crystal & case & theory & d(W–Cl) [Å] & shortest W–OH bond length [Å] & longest W–O(hydroxide) bond length [Å] & W–OH₂ distance [Å] \\
\hline
[WCl(OH)$_{4}$(H$_{2}$O)]⁻(aq) & octahedral, spin multiplicity 3 & B3LYP-D4/C-PCM with no outer waters & 2.502 & 1.951 & 2.055 & 2.321 \\